Calculated properties

formula, case, functional, remark, result
"OH-containing amorphous SiO2 (OH/Si molar ratio 1/6, cell composition Si36O75H6)", "reaction Si-O + HBr → Si-Br + H-O of one molecule with one Si-O bond, at one 1.61 Å bond picked for a low product, with the attacked Si bonded to 4 O, and the leaving O to 2 Si at an angle of 141° to the bond", r2SCAN+rVV10, the glass is a bond-switching model, "calculated gamma-point energy gap of the simulation cell before exposure to the molecule 6.12 eV; calculated Γ-point electronic gap of the cell in the initial state (molecule in place, not yet reacted) 5.08 eV; calculated E_LUMO − E_HOMO at Γ for the TS cell 4.44 eV; calculated E_g(Γ) of the product cell 5.54 eV"
amorphous Si4O5N2 network, "reaction Si-N + H2 → Si-H + H-N of one molecule with one Si-N bond, at one 1.73 Å bond picked as typical, with the attacked Si bonded to 2 O and 2 N, and the leaving N to 3 Si at angles of 131° and 131° to the bond", PBE0-D3(BJ) on r2SCAN+rVV10 geometries, a learned potential made the glass; the attacked bond doesn't fully break; a higher saddle may lie on the way, calculated E_LUMO − E_HOMO at Γ for the TS cell 5.68 eV
amorphous Si28B24N54C8H10 cell representing SiBCN with 8 at.% H, "reaction B-N + CH3OH → B-OCH3 + H-N of one molecule with one B-N bond, at one 1.47 Å bond picked for a low product, with the attacked B bonded to 3 N, and the leaving N to 3 B at angles of 96° and 118° to the bond", PBE0-D3(BJ) on r2SCAN+rVV10 geometries, the glass is a bond-switching model; this glass's gap and easiest reactions may be those of defects; the molecule splits at another bond first; the attacked bond doesn't fully break, calculated E_g(Γ) of the product cell 4.08 eV
amorphous Hf2Si2O5N2 network, "reaction Hf-O + HBr → Hf-Br + H-O of one molecule with one Hf-O bond, at one 2.09 Å bond picked as typical, with the attacked Hf bonded to 5 O and 2 N, and the leaving O to 3 Hf at angles of 99° and 132° to the bond", PBE0-D3(BJ) on r2SCAN+rVV10 geometries, a learned potential made the glass; the molecule splits at another bond first; the attacked bond doesn't fully break, calculated E_g(Γ) of the product cell 5.19 eV
amorphous HfSiO4 network, "reaction Hf-O + H2S → Hf-SH + H-O of one molecule with one Hf-O bond, at one 2.06 Å bond picked as typical, with the attacked Hf bonded to 6 O, and the leaving O to 3 Hf at angles of 111° and 115° to the bond", PBE0-D3(BJ) on r2SCAN+rVV10 geometries, a learned potential made the glass, "calculated gamma-point energy gap of the simulation cell before exposure to the molecule 6.71 eV; calculated Γ-point electronic gap of the cell in the initial state (molecule in place, not yet reacted) 5.96 eV"
amorphous WO3 network, "reaction W-O + HF → W-F + H-O of one molecule with one W-O bond, at one 1.71 Å bond picked for a low transition state, with the attacked W bonded to 5 O, and the leaving O to 1 W", r2SCAN+rVV10, "a learned potential made the glass; its cells are open ones, with large voids", "calculated gamma-point energy gap of the simulation cell before exposure to the molecule 2.59 eV; calculated Γ-point electronic gap of the cell in the initial state (molecule in place, not yet reacted) 2.58 eV"
amorphous Al3O3N network, "reaction Al-O + HCl → Al-Cl + H-O of one molecule with one Al-O bond, at one 1.81 Å bond picked for a low transition state, with the attacked Al bonded to 4 O and 1 N, and the leaving O to 3 Al at angles of 102° and 130° to the bond", PBE0-D3(BJ) on r2SCAN+rVV10 geometries, a learned potential made the glass, calculated gamma-point energy gap of the simulation cell before exposure to the molecule 5.61 eV
amorphous Y2Si2O7 network, "reaction Si-O + HF → Si-F + H-O of one molecule with one Si-O bond, at one 1.67 Å bond picked as typical, with the attacked Si bonded to 4 O, and the leaving O to 2 Si at an angle of 123° to the bond", PBE0-D3(BJ) on r2SCAN+rVV10 geometries, a learned potential made the glass, "calculated gamma-point energy gap of the simulation cell before exposure to the molecule 6.87 eV; calculated Γ-point electronic gap of the cell in the initial state (molecule in place, not yet reacted) 6.86 eV; calculated E_g(Γ) of the product cell 6.78 eV"
amorphous InGaZnO4 network, "reaction Zn-O + NH3 → Zn-NH2 + H-O of one molecule with one Zn-O bond, at one 1.95 Å bond picked for a low transition state and for a low product, with the attacked Zn bonded to 4 O, and the leaving O to 2 Zn, 1 Ga and 1 In at angles of 90°, 104° and 157° to the bond", PBE0-D3(BJ) on r2SCAN+rVV10 geometries, a learned potential made the glass, "calculated gamma-point energy gap of the simulation cell before exposure to the molecule 3.34 eV; calculated Γ-point electronic gap of the cell in the initial state (molecule in place, not yet reacted) 3.43 eV"
amorphous Zr2Al2O7 network, "reaction Zr-O + HCl → Zr-Cl + H-O of one molecule with one Zr-O bond, at one 2.17 Å bond picked as typical, with the attacked Zr bonded to 8 O, and the leaving O to 1 Al and 2 Zr at angles of 97° and 112° to the bond", PBE0-D3(BJ) on r2SCAN+rVV10 geometries, a learned potential made the glass; the molecule splits at another bond first; the attacked bond doesn't fully break, calculated E_g(Γ) of the product cell 5.87 eV
BPSG dielectric containing three boron and two phosphorus atoms per 14 silicon atoms (represented by Si28B6P4O75), "reaction P-O + HBr → P-Br + H-O of one molecule with one P-O bond, at one 1.58 Å bond picked as typical, with the attacked P bonded to 4 O, and the leaving O to 1 B and 1 P at an angle of 140° to the bond", PBE0-D3(BJ) on r2SCAN+rVV10 geometries, the glass is a bond-switching model; the highest of 2 saddles, calculated E_LUMO − E_HOMO at Γ for the TS cell 5.69 eV
amorphous GeSe2 network, "reaction Se-Se + CH3OH → Se-OCH3 + H-Se of one molecule with one Se-Se bond, at one 2.38 Å bond picked for a low transition state, with the attacked Se bonded to 1 Ge and 1 Se, and the leaving Se to 1 Ge and 1 Se at an angle of 96° to the bond", PBE0-D3(BJ) on r2SCAN+rVV10 geometries, a learned potential made the glass; a higher saddle may lie on the way, calculated E_LUMO − E_HOMO at Γ for the TS cell 2.50 eV
amorphous ZnSnO3, "reaction Sn-O + HF → Sn-F + H-O of one molecule with one Sn-O bond, at one 1.96 Å bond picked as typical, with the attacked Sn bonded to 5 O, and the leaving O to 1 Sn and 2 Zn at angles of 110° and 112° to the bond", PBE0-D3(BJ) on r2SCAN+rVV10 geometries, a learned potential made the glass; the molecule falls apart with no barrier; the attacked bond doesn't fully break, calculated E_g(Γ) of the product cell 3.22 eV
amorphous SnO2, "reaction Sn-O + H2 → Sn-H + H-O of one molecule with one Sn-O bond, at one 2.03 Å bond picked as typical, with the attacked Sn bonded to 6 O, and the leaving O to 3 Sn at angles of 107° and 127° to the bond", PBE0-D3(BJ) on r2SCAN+rVV10 geometries, a learned potential made the glass; reducing the cations instead may be far more favourable; the attacked bond doesn't fully break, calculated E_LUMO − E_HOMO at Γ for the TS cell 3.03 eV; calculated E_g(Γ) of the product cell 2.90 eV
amorphous Si40O40N18C10H14 cell representing SiOCN with 11 at.% H, "reaction Si-N + H2S → Si-SH + H-N of one molecule with one Si-N bond, at one 1.75 Å bond picked for a low product, with the attacked Si bonded to 2 O and 2 N, and the leaving N to 3 Si at angles of 125° and 126° to the bond", PBE0-D3(BJ) on r2SCAN+rVV10 geometries, the glass is a bond-switching model, "calculated gamma-point energy gap of the simulation cell before exposure to the molecule 6.04 eV; calculated Γ-point electronic gap of the cell in the initial state (molecule in place, not yet reacted) 6.03 eV; calculated E_LUMO − E_HOMO at Γ for the TS cell 5.36 eV; calculated E_g(Γ) of the product cell 6.12 eV"
amorphous GeO2 network, "reaction Ge-O + CH3OH → Ge-OCH3 + H-O of one molecule with one Ge-O bond, at one 1.75 Å bond picked for a low transition state, with the attacked Ge bonded to 4 O, and the leaving O to 2 Ge at an angle of 113° to the bond", r2SCAN+rVV10, a learned potential made the glass; the attacked bond doesn't fully break, calculated E_LUMO − E_HOMO at Γ for the TS cell 3.70 eV; calculated E_g(Γ) of the product cell 3.15 eV
hydrogenated amorphous silicon-carbon alloy (a-SiC:H) with 42 at.% H (model composition Si40C44H60), "reaction Si-CH3 + HBr → Si-Br + CH4 of one molecule with one Si-CH3 bond, at one 1.86 Å bond picked as typical, with the attacked Si bonded to 4 C, and the leaving C to 3 H and 1 Si at angles of 107°, 113° and 114° to the bond", PBE0-D3(BJ) on r2SCAN+rVV10 geometries, the glass is a bond-switching model; the highest of 2 saddles, calculated E_LUMO − E_HOMO at Γ for the TS cell 2.69 eV
amorphous La2O3, "reaction La-O + NH3 → La-NH2 + H-O of one molecule with one La-O bond, at one 2.36 Å bond picked as typical, with the attacked La bonded to 6 O, and the leaving O to 4 La at angles of 100°, 120° and 133° to the bond", r2SCAN+rVV10, a learned potential made the glass; the attacked bond doesn't fully break, calculated E_g(Γ) of the product cell 3.62 eV
amorphous Ga2O3, "reaction Ga-O + HF → Ga-F + H-O of one molecule with one Ga-O bond, at one 1.84 Å bond picked for a low transition state, with the attacked Ga bonded to 4 O, and the leaving O to 3 Ga at angles of 94° and 118° to the bond", PBE0-D3(BJ) on r2SCAN+rVV10 geometries, a learned potential made the glass; the attacked bond doesn't fully break, calculated E_LUMO − E_HOMO at Γ for the TS cell 4.64 eV; calculated E_g(Γ) of the product cell 4.59 eV
amorphous MgSiO3 network, "reaction Mg-O + NH3 → Mg-NH2 + H-O of one molecule with one Mg-O bond, at one 1.96 Å bond picked as typical, with the attacked Mg bonded to 4 O, and the leaving O to 1 Si and 3 Mg at angles of 90°, 95° and 156° to the bond", PBE0-D3(BJ) on r2SCAN+rVV10 geometries, a learned potential made the glass, "calculated gamma-point energy gap of the simulation cell before exposure to the molecule 6.20 eV; calculated Γ-point electronic gap of the cell in the initial state (molecule in place, not yet reacted) 6.17 eV"
amorphous As2Se3 network, "reaction As-As + HF → As-F + H-As of one molecule with one As-As bond, at one 2.46 Å bond picked as typical, with the attacked As bonded to 2 Se and 1 As, and the leaving As to 2 Se and 1 As at angles of 88° and 105° to the bond", r2SCAN+rVV10, a learned potential made the glass, "calculated gamma-point energy gap of the simulation cell before exposure to the molecule 1.32 eV; calculated Γ-point electronic gap of the cell in the initial state (molecule in place, not yet reacted) 1.30 eV; calculated E_g(Γ) of the product cell 1.25 eV"
amorphous LaAlO3 network, "reaction La-O + HBr → La-Br + H-O of one molecule with one La-O bond, at one 2.43 Å bond picked as typical, with the attacked La bonded to 8 O, and the leaving O to 4 La at angles of 103°, 105° and 110° to the bond", PBE0-D3(BJ) on r2SCAN+rVV10 geometries, a learned potential made the glass, calculated gamma-point energy gap of the simulation cell before exposure to the molecule 5.87 eV
amorphous Zn2SiO4 network, "reaction Si-O + HCl → Si-Cl + H-O of one molecule with one Si-O bond, at one 1.65 Å bond picked as typical, with the attacked Si bonded to 4 O, and the leaving O to 1 Si and 2 Zn at angles of 117° and 134° to the bond", PBE0-D3(BJ) on r2SCAN+rVV10 geometries, a learned potential made the glass, calculated gamma-point energy gap of the simulation cell before exposure to the molecule 4.84 eV
"amorphous H12Si108 (a-Si:H, 10 at.% H)", "reaction Si-Si + CH3OH → Si-OCH3 + H-Si of one molecule with one Si-Si bond, at one 2.29 Å bond picked as typical, with the attacked Si bonded to 2 H and 2 Si, and the leaving Si to 4 Si at angles of 101°, 103° and 132° to the bond", PBE0-D3(BJ) on r2SCAN+rVV10 geometries, a learned potential made the glass; the attacked bond doesn't fully break, calculated E_g(Γ) of the product cell 2.37 eV
amorphous In2O3, "reaction In-O + CH3OH → In-OCH3 + H-O of one molecule with one In-O bond, at one 2.23 Å bond picked for a low transition state, with the attacked In bonded to 5 O, and the leaving O to 4 In at angles of 95°, 109° and 111° to the bond", PBE0-D3(BJ) on r2SCAN+rVV10 geometries, a learned potential made the glass; the molecule falls apart with no barrier, calculated E_g(Γ) of the product cell 2.91 eV
amorphous Si2N2O, "reaction Si-O + CH3OH → Si-OCH3 + H-O of one molecule with one Si-O bond, at one 1.61 Å bond picked as typical, with the attacked Si bonded to 3 O and 1 N, and the leaving O to 2 Si at an angle of 114° to the bond", PBE0-D3(BJ) on r2SCAN+rVV10 geometries, a learned potential made the glass; the attacked bond doesn't fully break, calculated E_LUMO − E_HOMO at Γ for the TS cell 5.10 eV; calculated E_g(Γ) of the product cell 5.13 eV
amorphous SrTiO3 network, "reaction Sr-O + H2 → Sr-H + H-O of one molecule with one Sr-O bond, at one 2.47 Å bond picked for a low product, with the attacked Sr bonded to 8 O, and the leaving O to 1 Ti and 2 Sr at angles of 102° and 117° to the bond", PBE0-D3(BJ) on r2SCAN+rVV10 geometries, a learned potential made the glass, "calculated gamma-point energy gap of the simulation cell before exposure to the molecule 5.65 eV; calculated Γ-point electronic gap of the cell in the initial state (molecule in place, not yet reacted) 5.65 eV"
organosilicate glass (SiCOH) with one methyl group to each Si (modelled as Si22C22O33H66), "reaction Si-O + H2S → Si-SH + H-O of one molecule with one Si-O bond, at one 1.61 Å bond picked as typical, with the attacked Si bonded to 3 O and 1 C, and the leaving O to 2 Si at an angle of 149° to the bond", PBE0-D3(BJ) on r2SCAN+rVV10 geometries, the glass is a bond-switching model; a higher saddle may lie on the way, calculated E_LUMO − E_HOMO at Γ for the TS cell 6.54 eV